{"formula": "F-Si(100) surface (2×1, 1 F on each dimer atom)", "case": "etch step (*Si)2(*SiF)Si• + CH2F2(g) → (*Si)2(*SiF)SiF + CH2F(g) (the dangling bond taking F from CH2F2), 1.18 nm² supercell", "xc": "r2SCAN+rVV10", "ZPE correction to Ea (adsorbed state → TS) [eV]": -0.08, "ΔZPE (separated reactants → TS) [eV]": -0.05, "change in zero-point energy upon adsorption, before reaction [eV]": 0.03, "change in zero-point energy from isolated reactants to isolated products [eV]": -0.15}
{"formula": "beta-Si3N4 (0001) surface, 6.0 NH2/nm² + 6.0 NH/nm²", "case": "reaction N-H* + N-SiH2(NHtBu)* → (N)2SiH2* + tBuNH2 (later ligand exchange; following N-H* + SiH2(NHtBu)2 → N-SiH2(NHtBu)* + tBuNH2; the grafted Si is bonded to one NH of the surface), surface cell area 1.50 nm²", "xc": "r2SCAN+rVV10", "change in activation barrier due to zero-point energy [eV]": 0.02, "ZPE(separated products) − ZPE(initial state) [eV]": 0.02}
{"formula": "clean Ge(001)-(2×1) apart from the reaction site", "case": "reaction Cl* + H* → HCl(g) (recombinative desorption) at the two atoms of one dimer (Ge-Cl and Si-H), surface cell area 2.56 nm²", "xc": "r2SCAN+rVV10", "remark": "the saddle may be that of another motion", "change in activation barrier due to zero-point energy [eV]": -0.04}
{"formula": "α-cristobalite SiO2(101) with 4.9 single Si-OH groups per nm²", "case": "reaction O-Ru(EtCp)* + N2H4 → O-Ru(NHNH2)* + EtCpH (co-reactant's ligand exchange; following O-H* + Ru(EtCp)(dmpd) → O-Ru(EtCp)* + Hdmpd; the grafted Ru is bonded to one O and one OH of the surface; dmpd = 2,4-dimethylpentadienyl), surface cell area 1.63 nm²", "xc": "r2SCAN+rVV10", "remark": "the reference surface relaxed to a lower form", "zero-point vibrational energy (ZPVE) correction to the barrier height, measured from the adsorbed state [eV]": -0.16, "ZPE(TS) − ZPE(separated reactants) [eV]": -0.11, "change in zero-point energy on adsorption, before reaction [eV]": 0.05, "zero-point correction to ΔE_rxn, from the separated reactants to the separated products [eV]": -0.05}
{"formula": "hydroxylated m-HfO2(-111) with 2.3 terminal and 2.3 bridging OH groups per nm²", "case": "reaction O-H* + HfCp2Me2 → O-Hf(C5H5)2Me* + CH4 (first ligand exchange), surface cell area 1.31 nm²", "xc": "r2SCAN+rVV10", "zero-point vibrational energy (ZPVE) correction to the barrier height, measured from the adsorbed state [eV]": -0.11, "ZPE(TS) − ZPE(separated reactants) [eV]": -0.08, "change in zero-point energy on adsorption, before reaction [eV]": 0.03, "zero-point correction to ΔE_rxn, from the separated reactants to the separated products [eV]": -0.02}
{"formula": "2×1-reconstructed Si(001), otherwise H-terminated", "case": "reaction Si2H6(g) → SiH3* + SiH3* (dissociative adsorption; SiH3 goes to the Si atom and SiH3 to the Ga atom) at the two atoms of one dimer (bare Si and bare Ga), surface cell area 2.36 nm²", "xc": "r2SCAN+rVV10", "zero-point vibrational energy (ZPVE) correction to the barrier height, measured from the adsorbed state [eV]": -0.06, "ZPE(TS) − ZPE(separated reactants) [eV]": -0.03, "change in zero-point energy on adsorption, before reaction [eV]": 0.03, "difference in zero-point energy between the product and the separated reactants (product minus reactants) [eV]": -0.01}
{"formula": "H-passivated Si(001)-(2×1) with a single C atom in the closest equivalent top-layer position that has no bond to the reaction site", "case": "reaction H* + H* → H2(g) (recombinative desorption) at neighbouring atoms of two dimers in one row (Si-H and Si-H), surface cell area 2.36 nm²", "xc": "r2SCAN+rVV10", "change in activation barrier due to zero-point energy [eV]": -0.10, "ZPE(separated products) − ZPE(initial state) [eV]": -0.16}
{"formula": "otherwise H-passivated Ge(110) surface", "case": "reaction SiH3CH3(g) → SiH3* + CH3* (dissociative adsorption) at two bonded surface atoms (bare Ge and bare Ge), surface cell area 1.36 nm²", "xc": "r2SCAN+rVV10", "zero-point vibrational energy (ZPVE) correction to the barrier height, measured from the adsorbed state [eV]": 0.01, "ZPE(TS) − ZPE(separated reactants) [eV]": 0.03, "change in zero-point energy on adsorption, before reaction [eV]": 0.02, "difference in zero-point energy between the product and the separated reactants (product minus reactants) [eV]": 0.03}
{"formula": "GaN(10-10), with one F on each top Ga and one H on each top N", "case": "etch step *GaF + *N + HF(g) + H2O(g) → *GaF-F + *N-H + H2O(g) (HF splitting its H-F bond over GaF and N, with H2O as the proton's relay), surface unit cell of 0.99 nm²", "xc": "r2SCAN+rVV10", "ΔZPE of activation from the adsorbed state [eV]": -0.07, "ΔZPE of the transition state relative to the separated reactants [eV]": 0.11, "ZPVE correction to the pre-reaction co-adsorption energy of both molecules [eV]": 0.19, "change in zero-point energy from the separated reactants to the separated products [eV]": 0.11}